Sr2Pd4PAs3 (P-4m2), Si substituting for As (5-fold site), 1 in 12 by DFT (PBEsol) → density of states within about 0.4 eV of the Fermi level 0.468 states/eV per atom
dihafnium silicide (I4/mcm, tetragonal), point defect Cu_Hf, 6.25% Cu substitution by r2SCAN meta-GGA → density of states within about 0.4 eV of the Fermi level 0.542 states/eV per atom